| Crystal | System | Method | Remark | Stable charge state at the VBM of 4H-SiC [e] | Equilibrium defect charge with E_F aligned to the bottom of the conduction band of 4H-SiC [e] |
|---|---|---|---|---|---|
| interstitial H atom close to the interface between SiO₂ and 4H-SiC(1-100) | 2.9 Å into the 4H-SiC from interface 1, bonded to 1 C + 1 Si at charge +1, bonded to 3 Si at charge -1 | HISS | one site in one model; shallow levels aren't counted; its depth differs with its charge | 1 | -1 |